Calculated properties

Compound & Symmetry & Functional & Remark & Energy of mixing from PdAl2 and PdSn2 in the Fm-3m structure [meV/atom] \\
\hline
Pd2Al3Sn & Pn-3m & PBEsol & doubtful & 14.57 \\